{"formula": "monoclinic Pt2Ni3CuAl6", "sg": "Cm, no. 8", "case": "Au_Pt center (next to 8 Al, 1 Cu, 4 Ni and 1 Pt), 1/6 substitution", "xc": "optB88-vdW", "DOS within ~0.4 eV of EF [states/eV per atom]": 0.290}
{"formula": "Fe4AlSi3", "sg": "P4/mmm", "case": "In substituting for Al, 1 in 4", "xc": "HSE06", "DOS within ~0.4 eV of EF [states/eV per atom]": 0.149}